DFT results

Q: What does r2SCANh give for orthorhombic Na2CdS2 (space group Ibam)?
A: The calculated direct band gap is 2.86 eV and the volumetric mass density is 3.13 g/cm³.

Task: estimate the DFT-HSE06 result for monoclinic RbBe2CN3 (space group C2).
Answer: calculated direct band gap 2.63 eV

Task: estimate the DFT-HSE06 result for cubic LaBO3 (space group Pm-3m).
Answer: calculated direct band gap 3.37 eV

Task: estimate the DFT-HSE06 result for triclinic Te7SCl2 (space group P1).
Answer: calculated direct band gap 1.64 eV

Task: estimate the HSEsol result for monoclinic InAlTe3 (space group Cc).
Answer: calculated direct band gap 1.85 eV, calculated E_g^SOC 1.52 eV, volumetric mass density 5.26 g/cm³ and energy above the convex hull of competing phases -2 meV per atom

Task: estimate the DFT-HSE06 result for monoclinic Cs3YBr6 (space group P2_1/c).
Answer: calculated direct band gap 5.84 eV

Q: What does DFT-HSE06 give for trigonal FeGa2S4 (space group P-3m1)?
A: The calculated direct band gap is 1.79 eV.

Q: What does DFT-PBE give for beta-Li3N (space group P6_3/mmc)?
A: The calculated direct band gap is 2.19 eV.

Task: estimate the DFT-HSE06 result for tetragonal B2C (space group P4/mbm).
Answer: calculated direct band gap 3.05 eV, volumetric mass density 1.85 g/cm³ and energy above the convex hull of competing phases 172 meV per atom

Q: What does DFT-HSE06 give for monoclinic Na2TiS3 (space group C2/m)?
A: The calculated direct band gap is 2.25 eV.

Q: What does DFT-r2SCAN give for γ-Ca2SiO4 (space group Pnma)?
A: The calculated direct band gap is 4.93 eV.

Task: estimate the r2SCAN+rVV10 result for monoclinic KPdAlBr6 (space group P2_1/m).
Answer: calculated direct band gap 1.37 eV